Simulation summary

Crystal  Case  Theory  Shortest bond from adsorbate O to surface Ru [Å]  Largest change in phosphorus-oxygen bond length on adsorption [Å]
BuPO3H2 adsorbed on Ru(0001), with a full layer of H in fcc hollows  coverage 0.63 per nm², intact  r2SCAN+rVV10  2.77  -0.014